Computed values

r2SCAN+rVV10 predicts that BaCu2SiSe3S (space group P1) has a hole mass (at 15° from the normal to the ac plane) of 0.53 m_e, a hole mass (at 7° from [101]) of 1.6 m_e and a hole mass (at 16° from [10−1]) of 1.6 m_e.
r2SCAN+rVV10 predicts that the gold aluminum telluride AuAlTe2 (space group Pccm) has a hole mass (along c) of 0.34 m_e, a hole mass (along a) of 0.60 m_e and a hole mass (along b) of 1.1 m_e.
r2SCAN+U+rVV10 predicts that Na2TlTiCl6 (space group P1) has a hole mass (at 18° from the normal to the bc plane) of 2.0 m_e, a hole mass (at 12° from [1−1−1]) of 3.3 m_e and a hole mass (at 19° from [01−1]) of 13 m_e.
r²SCAN predicts that K3Li2IO6 (space group C2/m) has a hole mass (at 11° from [101]) of 3.0 m_e, a hole mass (along [10−1]) of 13 m_e and a hole mass (along b) of 37 m_e.
r²SCAN gives the lithium scandium neptunium sulfide Li2Sc2NpS6 (space group C2/m) a hole mass (along a) of 5.3 m_e, a hole mass (along b) of 12 m_e and a hole mass (normal to the ab plane) of 40 m_e.
r²SCAN gives the rubidium cerium palladium fluoride Rb2CePd3F12 (space group R-3m) a hole mass (in the ab plane) of 3.0 m_e.
r²SCAN gives the copper aluminum tin selenide CuAlSnSe4 (space group Imma) a hole mass (along c) of 0.59 m_e, a hole mass (along a) of 0.67 m_e and a hole mass (along b) of 0.76 m_e.
r²SCAN gives the lithium thallium indium oxide Li3TlIn2O6 (space group C2/m) a hole mass (at 2° from c) of 1.7 m_e, a hole mass (at 2° from the normal to the bc plane) of 3.0 m_e and a hole mass (along b) of 3.3 m_e.
r²SCAN gives LaMnN3 (space group P-1) a hole mass (at 25° from a) of 1.0 m_e, a hole mass (at 18° from [1−1−1]) of 2.5 m_e and a hole mass (at 10° from [1−11]) of 8.2 m_e.
r²SCAN predicts that Ag2MgGeO4 (space group I-4) has a hole mass (in the ab plane) of 2.3 m_e.
r2SCAN+rVV10 predicts that AgMgBr3 (space group P-31m) has a hole mass (in the ab plane) of 1.2 m_e and a hole mass (along c) of 12 m_e.
r²SCAN predicts that GaPaMoO6 (space group P42nm) has a hole mass (in the ab plane) of 4.2 m_e and a hole mass (along c) of 1.6 m_e.
r2SCAN+U predicts that the cesium chromium oxide Cs3CrO4 (space group C2) has a hole mass (at 20° from [101]) of 4.8 m_e, a hole mass (at 14° from [10−1]) of 9.2 m_e and a hole mass (along b) of 9.8 m_e.
r2SCAN+rVV10 predicts that the strontium tin chloride SrSnCl4 (space group I-4m2) has a hole mass (in the ab plane) of 0.22 m_e.
r2SCAN+rVV10 predicts that the gallium tin telluride Ga2SnTe4 (space group Cccm) has a hole mass (along b) of 0.42 m_e, a hole mass (along c) of 0.60 m_e and a hole mass (along a) of 0.88 m_e.
r2SCAN+rVV10 predicts that the rubidium magnesium zinc bromide RbMgZnBr5 (space group C2/c) has a hole mass (at 7° from [101]) of 1.6 m_e, a hole mass (along b) of 5.2 m_e and a hole mass (at 10° from [10−1]) of 6.9 m_e.